Simulation summary

Compound & Symmetry & Case & Method & Remark & Near-Fermi-level density of states (DOS, window half-width ≈ 0.4 eV) [states/eV per atom] & DOS spin polarization near E_F [%] & net magnetic moment of the simulation cell (spin only) [μ_B] & Largest local magnetic moment (spin contribution) [μ_B] \\
\hline
Mn2CoAl & P4mm, no. 99 & Ni incorporated on the Co sublattice, substitution level 1/8 & DFT (PBEsol) & doubtful & 0.617 & 42.78 & 17.72 & 2.162 \\